When CsNi4As2 [P63/mmc] is calculated with r2SCAN, the calculated electronic band gap is 0.0 eV.